Calculated properties

1. Ti2S3Se (P-3m1): optB88-vdW near-Fermi-level density of states (DOS, window half-width ≈ 0.4 eV) 0.275 states/eV per atom
2. stannite-type Cu2HgSnTe4: HSEsol calculated lowest direct band-gap energy E$_{dir}$ 0.283 eV
3. monoclinic Li2SSnTe3Zn (Cm): r²SCAN formation enthalpy -0.7 eV per atom
4. K2CaSnS4 (P2/m): PBEsol calculated band gap 0.5 eV
5. Ba$_2$SeH$_2$ (P$\bar{3}$m1, No. 164), pressure: 4 GPa: DD-r2SCANH calculated band gap 3.6 eV
6. Rb$_2$LaYO$_4$ (P2/m, No. 10): LDA directionally averaged hole effective mass (harmonic mean) 1.026 m_e, modulus of rigidity (Hill average) 45.94 GPa, polycrystalline Young's modulus (Hill) 117.3 GPa, Γ-point frequency of the computational cell's topmost phonon branch 486.1 cm⁻¹, Poisson's ratio (Hill) 0.276, longitudinal wave velocity of the polycrystalline aggregate 5.185 km/s
7. RbKZn$_2$F$_6$ (Fm$\bar{3}$m, No. 225): mBJ (remark: doubtful) directionally averaged hole effective mass (harmonic mean) 1.422 m_e
8. SrLiO2 (P4/mmm): r²SCAN density 3.974 g/cm^3, nearest-neighbor distance averaged over all atoms 2.120 Å, cell length a 3.915 Å, c-axis length 3.451 Å, mean Li-site bond distance (CN = 4) 1.957 Å
9. Hf$_2$TiRu$_3$Al$_6$ (Imm2, No. 44): PBEsol polycrystalline shear wave velocity 2.328 km/s, θ$_D$^el 316.9 K
10. InGa$_3$Bi$_4$S$_4$ (P1, No. 1): r2SCAN+D3(BJ) directionally averaged hole effective mass (harmonic mean) 0.239 m_e, Γ-point frequency of the computational cell's topmost phonon branch 308.3 cm⁻¹, formation energy referenced to the C2/m phases of InBiS and GaBiS 1.231 meV per atom
11. Mn$_2$N (P6$_3$/mmc, No. 194), pressure: 6 GPa: HISS calculated band gap 0.0 eV
12. CdAs$_2$PbO$_6$ (R3, No. 146): HSE06 average volume per atom 17 Å^3/atom
13. AlHf$_2$Ti (P4/mmm, No. 123): r²SCAN formation enthalpy -0.2 eV per atom
14. Mg$_2$AsP$_7$ (P1, No. 1): TM average volume per atom 20 Å^3/atom
15. AgAu$_5$TaNbS$_8$ (P$\bar{4}$m2, No. 115): PET-MAD-S 1.6 (machine-learned potential) formation enthalpy -0.4 eV per atom
16. LuAlSi$_2$O$_7$ (C2, No. 5): PBEsol lowest zone-centre optic mode frequency (negative when imaginary) 89.44 cm⁻¹, ⟨ε$_∞$⟩ 3.306, mean long-wavelength refractive index 1.818